With r2SCAN+rVV10, we obtain for a surface Cu atom (bonded to 9 Cu, and to Br of the adsorbate; level with the adsorbate-free surface's top heavy atom; one of 6 alike) beside reacted Br2 (split into 2 × Br (on Cu)) on adsorbate-free Cu(111) (θ = 1.14 nm⁻²) (remark: other products may be lower) a shortest bond length Cu-Cu of 2.49 Å, a longest bond length Cu-Cu of 2.59 Å and a bond length Cu-Br (to the adsorbate) of 2.49 Å.